DFT results

At the DFT (PBE) level, Sn2Si3Ge5 (R3m) (+1.5% uniaxial strain along [0001]) shows an E_strain of 2.081 meV/atom and a uniaxial normal stress (compression negative) of 1.703 GPa.

At the PET-OMAD-S (machine-learned potential) level, Hf₆CN₅ (C2/m) (under uniaxial strain of -1.6% in the [100] direction) shows an E_strain of 4.747 meV/atom and a uniaxial normal stress (compression negative) of -8.363 GPa.

At the MACE-MPA-0 (machine-learned potential) level, ordered AlSb₀.₇₅P₀.₂₅ (P4̄3m) (under uniaxial strain of +1% in the [111] direction) shows an E_strain of 0.775 meV/atom and a uniaxial normal stress (compression negative) of 0.911 GPa.

At the rigid-ion Morse (force field) level, ordered Mg₀.₄Zn₀.₆O (R3m) (under biaxial strain of +1.6% in the (0001) plane) shows an E_strain of 4.415 meV/atom and an average of the two in-plane principal stresses (tension taken as positive) of 3.681 GPa.

At the PET-OMAD-S (machine-learned potential) level, TiSiC₂ (P3m1) (under biaxial strain of -1.2% in the (0001) plane) shows an E_strain of 3.298 meV/atom and an average of the two in-plane principal stresses (tension taken as positive) of -3.813 GPa.

According to MACE-MPA-0 (machine-learned potential), CoNi₄Si₁₀ (R3̄m) (under uniaxial strain of -2.25% in the [0001] direction) has an E_strain of 4.178 meV/atom and a uniaxial normal stress (compression negative) of -4.602 GPa.

According to PET-OMat-S (machine-learned potential), Pb₇SeTe₆ (C2/m) (under biaxial strain of +0.8% in the (001) plane) has an E_strain of 0.735 meV/atom and an average of the two in-plane principal stresses (tension taken as positive) of 0.428 GPa.

According to AM05, CsCl (Pm3̄m) (under biaxial strain of -3% in the (110) plane) has an E_strain of 7.096 meV/atom and an average of the two in-plane principal stresses (tension taken as positive) of -1.187 GPa.

According to DFT (PBEsol), Sr₂HfTiO₆ (P4/mmm) (under biaxial strain of +3% in the (001) plane) has an E_strain of 25.92 meV/atom and an average of the two in-plane principal stresses (tension taken as positive) of 10.34 GPa.

At the DFT (PBEsol) level, Li₄TaBiV₂O₁₂ (R3) (under biaxial strain of +0.8% in the (0001) plane) shows an E_strain of 0.815 meV/atom and an average of the two in-plane principal stresses (tension taken as positive) of 1.650 GPa.

At the LDA (VWN) level, MnBr₂ (C2/m) ([010]–[001] shear strain: +4.5%) (remark: doubtful: it includes the strain energy of another functional's geometry) shows an E_strain of 0.330 meV/atom.

At the EAM (force field) level, TaW4Mo3 (Cmmm) (+1% uniaxial strain along [010]) shows an E_strain of 1.714 meV/atom and a uniaxial normal stress (compression negative) of 3.435 GPa.

According to DFT (PBEsol), HfGe₂Si₃N₈ (Cm) (under uniaxial strain of +0.8% in the [001] direction) has an E_strain of 0.714 meV/atom and a uniaxial normal stress (compression negative) of 3.110 GPa.

According to PET-OMat-S+D3(BJ) (machine-learned potential), rutile SnO2 (P42/mnm) (+2.4% biaxial strain in the (001) plane) has an E_strain of 11.78 meV/atom and an average of the two in-plane principal stresses (tension taken as positive) of 6.037 GPa.

At the DFT (PBE) level, PdCo2NiO4 (P2/m) (-0.75% biaxial strain in the (100) plane) shows an E_strain of 1.459 meV/atom and an average of the two in-plane principal stresses (tension taken as positive) of -2.928 GPa.

At the PET-OMat-S (machine-learned potential) level, W₂MoO₉ (Cmmm) ((001) biaxial strain, ε_∥ = +3.6%, ε_⊥ = 0) shows an E_strain of 50.06 meV/atom and an average of the two in-plane principal stresses (tension taken as positive) of 13.33 GPa.

According to DFT (PBE), GaAl5As6 (Cm) (-2% uniaxial strain along [100]) has an E_strain of 3.011 meV/atom and a uniaxial normal stress (compression negative) of -2.008 GPa.

According to DFT (PBEsol), CdZn₃S₃Se (P3m1) (under biaxial strain of +4.5% in the (0001) plane) has an E_strain of 30.99 meV/atom and an average of the two in-plane principal stresses (tension taken as positive) of 5.028 GPa.

At the PET-OMat-S (machine-learned potential) level, FePt₂Ni₅ (P4/mmm) (under biaxial strain of +1.5% in the (001) plane) shows an E_strain of 3.866 meV/atom and an average of the two in-plane principal stresses (tension taken as positive) of 3.293 GPa.

At the SevenNet-0 (machine-learned potential) level, GeSc₂Se₂Te₂ (Pmm2) (under biaxial strain of +1.5% in the (010) plane) shows an E_strain of 3.104 meV/atom and an average of the two in-plane principal stresses (tension taken as positive) of 1.169 GPa.

According to DFT (LDA), Sn₂HfGeSi₂N₈ (Pm) ((001) biaxial strain, ε_∥ = +1.6%, ε_⊥ = 0) has an E_strain of 6.741 meV/atom and an average of the two in-plane principal stresses (tension taken as positive) of 4.983 GPa.

According to DFT (PBE), YScSi₂O₇ (C2) (under biaxial strain of +0.75% in the (001) plane) has an E_strain of 0.824 meV/atom and an average of the two in-plane principal stresses (tension taken as positive) of 1.605 GPa.

At the MACE-MPA-0 (machine-learned potential) level, Li₇TaO₆ (R3) (under biaxial strain of +1.5% in the (0001) plane) shows an E_strain of 2.320 meV/atom and an average of the two in-plane principal stresses (tension taken as positive) of 2.529 GPa.

According to PET-MAD-S 1.6 (machine-learned potential), GeSiN₂O (Cm) ((100) biaxial strain, ε_∥ = -2.25%, ε_⊥ = 0) has an E_strain of 12.95 meV/atom and an average of the two in-plane principal stresses (tension taken as positive) of -7.315 GPa.